First-principles data

crystal & symmetry & system & method & remark & result \\
\hline
intermetallic RuNiZnGa & F-43m, cubic & - & optB88-vdW & without LO-TO splitting & highest Γ-point phonon frequency 231 cm^-1 \\
NaAg2YCl6 & R-3 & - & SevenNet-l3i5 (machine-learned potential) & - & volume per atom 27.5 Å3/atom \\
intermetallic NiPt$_2$Au$_9$ & C2/m, monoclinic & - & DFT-r2SCAN & - & DOS within ~0.4 eV of E$_F$ 0.503 states/eV per atom; VRH shear modulus G 27.46 GPa; VRH Young's modulus 78.25 GPa; max. Γ phonon freq. (computed cell) 175.9 cm^-1; enthalpy of mixing ΔH$_{mix}$ from the R-3m end members PtAu$_3$ and NiAu$_3$ 1.403 meV per atom; Poisson's ratio from the Hill-averaged bulk and shear moduli 0.425 \\
barium lanthanum niobium oxide Ba$_2$LaNbO$_6$ & I4/m, tetragonal & +0.8% uniaxial deformation along [100] & DFT-r2SCAN & without LO-TO splitting & highest Γ-point phonon frequency 767 cm^-1 \\
InSbS$_3$ & C2/m, monoclinic & biaxially strained by +1% in the (100) plane & rVV10 & - & calculated minimum direct band gap 1.018 eV \\
strontium copper arsenide SrCuAs & P6$_3$/mmc, hexagonal & - & DFT-HSE06 & - & calculated minimum direct band gap 0.929 eV \\
Cd3ZnSe2Te2 & P3m1 & - & DFT-r2SCAN & - & calculated electronic band gap 0.73 eV \\
Hf$_2$ZrS$_2$TeSe$_3$ & Cm, monoclinic & - & r2SCAN+D3(BJ) & - & mean Se–neighbor distance (3 nearest neighbors) 2.682 Å; mean Te–neighbor distance (3 nearest neighbors) 2.884 Å \\
KNa$_2$PO$_3$S & Cm, monoclinic & biaxially strained by -0.5% in the (001) plane & DFT-PBEsol & - & elastic strain energy 0.124 meV per atom; mean in-plane stress (negative in compression) -0.242 GPa \\
Al2TeSe4 & I4/m & at 1.5 GPa & DFT-PBEsol & - & volume per atom 23.8 Å3/atom \\
intermetallic Ni$_6$HfAl & P-6m2, hexagonal & - & DFT-HSE06 & - & C$_{33}$ 334.3 GPa; C$_{44}$ 56.59 GPa; Poisson's ratio from the Hill-averaged bulk and shear moduli 0.335; isotropic aggregate V$_P$ 5.412 km s⁻¹; transverse elastic wave velocity in the polycrystal 2.698 km s⁻¹; θ$_D$ from the mean sound velocity 395.2 K \\
Pb$_2$Sb$_2$O$_4$IBr & Pm, monoclinic & - & DFT (LDA) & doubtful: it relaxed to a cell whose proportions differ from the given one's by over 8% & calculated electronic band gap 2.19 eV \\
intermetallic ScCo$_2$In & Cmmm, orthorhombic & - & OFR2 & - & DOS within ~0.4 eV of E$_F$ 0.500 states/eV per atom \\
intermetallic LaYAgAl & P4mm, tetragonal & - & SCAN+rVV10 & - & formation energy per atom -0.41 eV per atom \\
SrGaScS4 & P4/nbm & - & DFT-r2SCAN & - & hole effective mass (harmonic mean over directions) 1.526 mₑ \\
potassium silver hafnium selenide KAg$_3$HfSe$_4$ & P-43m, cubic & - & DFT-PBEsol & - & CBM effective mass 0.25 mₑ \\